Within PBEsol+D3(BJ), ordered Al₁.₅Ga₀.₅O₃ (space group R3, no. 146) (remark: doubtful: it includes the strain energy of another functional's geometry) is found to have an energy of mixing from Al2O3 and Ga2O3 in the R-3c structure of 5.005 meV/atom.